Computed values

diffusion of boron along the Σ3 (111)[1-10] symmetrical tilt grain boundary in face-centered cubic copper by RPBE (remark: the same calculation in r2SCAN missed its lab check) -> energy difference between substitutional B and the most stable state of B there 0.39 eV, relative energy of interstitial B, referenced to the most stable B state there 0.00 eV
B diffusion along the coincidence interface of W(001) with TiN(001), matched at 8:9 surface cells, rotated by 45°, TiN strained by -0.2% and -0.2% by r2SCAN (remark: this method missed its lab check; an idealized interface) -> energy difference between substitutional B and the most stable state of B there 0.95 eV, relative energy of interstitial B, referenced to the most stable B state there 0.00 eV
B diffusion along the Σ11 (113)[1-10] symmetric tilt grain boundary in bcc Mo by RPBE (remark: the same calculation in r2SCAN missed its lab check) -> energy difference between substitutional B and the most stable state of B there 1.35 eV, relative energy of interstitial B, referenced to the most stable B state there 0.00 eV
grain boundary diffusion of B along the Σ5 (310)[001] symmetric tilt grain boundary in fcc Ir by r2SCAN (remark: this method missed its lab check) -> energy difference between substitutional B and the most stable state of B there 1.14 eV, relative energy of interstitial B, referenced to the most stable B state there 0.00 eV
B diffusion along the Σ17 (530)[001] symmetric tilt grain boundary in bcc W by PBEsol (remark: the same calculation in r2SCAN missed its lab check) -> energy difference between substitutional B and the most stable state of B there 1.77 eV, relative energy of interstitial B, referenced to the most stable B state there 0.00 eV